Simulation summary

Calculations on a Ni atom (bonded to 8 C) of intact adsorbed NiCp2 on bare NiSi(010), in the setting Pnma, whose b is the shortest axis (coverage 0.89 per nm²) with r²SCAN ΔSCF on r²SCAN+rVV10 geometries (remark: its lab check passed, but had no case like this; the thin slab distorts; the surface is metastable, as it has a lower form; partly dissociated, with a bond stretched by over 18%; a charge-transfer final state, so the main line may lie higher; less sure for a transition metal in a compound) yield a ΔBE(Ni 2p3/2) vs. the substrate peak of -0.48 eV and a core-hole screening contribution to the Ni 2p3/2 BE shift relative to the substrate signal of 0.50 eV.